DFT results

PBEsol gives Sc4Pt2AuAg [No. 166] a c33 of 182.1 GPa, a c44 of 32.02 GPa, a polycrystalline Poisson's ratio ν (Hill average) of 0.368, a longitudinal sound velocity v_l (polycrystalline) of 4.190 km s⁻¹, an isotropic aggregate V_S of 1.916 km s⁻¹ and an elastic Debye temperature θ_D of 244.8 K.